Q: What does HSE06 give for SnHg<sub>2</sub>ZnTe<sub>4</sub> (tin mercury zinc telluride) in R3m?
A: The theoretical smallest direct gap is 0.963 eV and the hole mass (harmonic mean over directions) is 0.407 m_e.

Q: What does PBEsol give for SrCa<sub>2</sub>Cu intermetallic in P4mm (constrained to the SrCa<sub>2</sub>Au lattice)?
A: The resistivity at 300 K is 22.3 μΩ cm.

Task: estimate the r2SCAN+rVV10 result for ZrIr<sub>2</sub>SSe<sub>5</sub> in Cm (1.5 GPa) (remark: without LO-TO splitting).
Answer: highest zone-center phonon frequency 343 cm⁻¹

Q: What does optPBE-vdW give for Ba2YAuO6 in Fm-3m?
A: The formation energy is -2.35 eV per atom.

Q: What does r2SCAN+D3(BJ) give for NbO<sub>2</sub>At in Cmcm?
A: The density of states within about 0.2 eV of the Fermi level is 0.069 states/eV per atom.

Task: estimate the v2-sregTM result for Ir<sub>3</sub>Zn intermetallic in P4/mmm.
Answer: density of states within about 0.2 eV of the Fermi level 0.667 states/eV per atom and mean Fermi velocity 5.163 10⁵ m/s

Q: What does MS-B86bl give for CsSrGaCl<sub>6</sub> (cesium strontium gallium chloride) in P312?
A: The mean electron effective mass is 1.20 electron masses.

Q: What does HSE06+D3 give for CuBO<sub>2</sub> in C2/c?
A: The highest zone-centre vibration of the computed cell is 1282 cm⁻¹.

Task: estimate the WC result for Sc3Ni2Zn in P4/mmm (-1.2% biaxial strain in the (100) plane).
Answer: density of states within about 0.2 eV of the Fermi level 0.643 states/eV per atom

Task: estimate the PBEsol result for CsGaBr<sub>3</sub> (cesium gallium bromide) in C2/m.
Answer: formation energy -1.39 eV per atom

Task: estimate the HSE12s result for Ti<sub>2</sub>Ni intermetallic in I4/mcm.
Answer: theoretical band gap 0.00 eV

Task: estimate the HSE12s result for Ca<sub>2</sub>GaSn intermetallic in P4/mmm.
Answer: density of states within about 0.2 eV of the Fermi level 0.318 states/eV per atom and mean Fermi velocity 9.878 10⁵ m/s